Calculated properties

With LDA, we obtain for MgPd3ScY (I4/mmm) a volume of 17.5 Å³/atom. Calculations on an Ag dopant on a Rh site (site 1 of 2) in NbRh (Pmma) (site fraction 1/12) with r²SCAN yield a substitution energy of 1.77 eV. With PBEsol, we obtain for a (110) film of La2Sc (around 10 Å in thickness) a lattice constant a of 5.090 Å, a lattice constant b of 14.16 Å, a mean distance to the nearest neighbour of 3.224 Å and a height between the outermost atoms of 7.488 Å. Calculations on a neutral Zr vacancy (next to 6 Mg and 6 Zr) in Mg4Zr5 (I4/mmm) (27 atoms per supercell) with HSE06 (remark: doubtful: the average over energy may be far from the value at the Fermi level itself, and can even change the other way) yield a density of states within about 0.4 eV of the Fermi level of 0.786 states/eV per atom.